First-principles data

r²SCAN+rVV10 gives the reaction Ga(C2H5)3(g) → Ga(C2H5)2* + C2H5* (dissociative adsorption) at the two atoms of one dimer (bare As and bare As) on clean AlAs(001)-c(4×4)β (the dimer is the middle one of its block, 1.28 nm² cell) (remark: other bonds change too) a Ga–As distance for the bond formed in the reaction, in the product of 2.50 Å and a C–As distance for the bond formed in the reaction, in the product of 2.01 Å.